dissociation of adsorbed H<sub>2</sub> into 2 adsorbed H on Al/Co-terminated CoAl(110) precovered with N(CH<sub>3</sub>)<sub>2</sub> at 3.3 per nm², simulation cell of 0.91 nm² in the surface plane / optB88-vdW//rev-vdW-DF2 (remark: not checked against measurements) / reaction energy (each species adsorbed separately): -1.26 eV
H-terminated Si(100)-(2×1), one H per dimer atom, etch step (*Si)2(*SiH)SiF + F(g) → (*Si)(*SiH)SiF2 + *Si• (F• breaking the Si-Si back bond), lateral cell area of 1.18 nm² / RPBE//r²SCAN+rVV10 (remark: not checked against measurements) / reaction energy (from the separated reactants to the product): -3.37 eV
GaN(10-10), with one NH2 on each top Ga and one H on each top N, etch step *Ga + *NH2 + HCl(g) → *Ga-Cl + NH3(g) (HCl turning NH2 into NH3), 0.99 nm² cell / HSE06-D3(BJ)//r²SCAN+rVV10 (remark: not checked against measurements) / reaction energy (from the separated reactants to the separated products): -1.05 eV / reaction energy (from the separated reactants to the separated products, at the best site found): -1.20 eV
amorphous Si<sub>52</sub>N<sub>56</sub>H<sub>16</sub> (a model of Si-rich SiN:H at 13 at.% H concentration), reaction Si-Si + NH3 → Si-NH2 + H-Si of one molecule with one Si-Si bond, lowest-lying among such bonds considered / PBE0-D3(BJ) on r²SCAN+rVV10 geometries (remark: the same calculation in r2SCAN+rVV10 missed its lab check on reaction energies; the glass is a bond-switching model) / reaction energy (from the free gas and the empty glass, negative if favourable): -2.38 eV